Calculated properties

| crystal | symmetry | system | functional | result |
|---|---|---|---|---|
| Hg₃ZnSe₂Te₂ | R3m | - | PBEsol0 | computed direct band gap 0.462 eV |
| Zr3TiV4Ge4 | I4mm | - | r2SCAN | formation enthalpy -0.71 eV per atom |
| strontium aluminum niobate | Fm3̄m | uniaxial [110] strain of +1.6% | DD-PBE0 | computed E_gap 5.08 eV |
| SnSTe | I212121 | -1% uniaxial strain along [100] | PBEsol | ΔE vs. the undeformed cell 0.188 meV atom⁻¹; tension-positive uniaxial stress -0.184 GPa |
| Sc₂GaAlN₄ | C2/m | at 2 GPa | HSE06 | computed direct band gap 2.801 eV |
| K₂PtS₂ | Cmc2₁ | at 4 GPa | evGW0@r²SCAN | computed direct band gap 3.561 eV |
| Cs2HfCl2I4 | C2/m | - | MS0 | formation enthalpy -1.68 eV per atom |
| calcite calcium carbonate | - | at 7.5 GPa | HSE06 | computed direct band gap 7.345 eV |